DFT results

## Pt2Y3Si3 (space group Cmcm)
r2SCAN results
mean Bader charge (Y): 1.72 e
mean Bader charge (Pt): -1.80 e
mean Bader charge (Si): -0.51 e

## Fr2BiCuCl6 (space group Fm-3m)
r2SCAN+rVV10 results
mean Bader charge (Fr): 0.88 e
mean Bader charge (Bi): 1.65 e
mean Bader charge (Cu): 0.77 e
mean Bader charge (Cl): -0.70 e

## BaCo6As4 (space group I4/mmm)
r2SCAN results
mean Bader charge (Ba): 1.26 e
mean Bader charge (Co): 0.13 e
mean Bader charge (As): -0.51 e

## UYRb2S4 (space group P2/m)
r2SCAN+rVV10 results
mean Bader charge (Rb): 0.79 e
mean Bader charge (Y): 2.02 e
mean Bader charge (U): 1.94 e
mean Bader charge (S): -1.39 e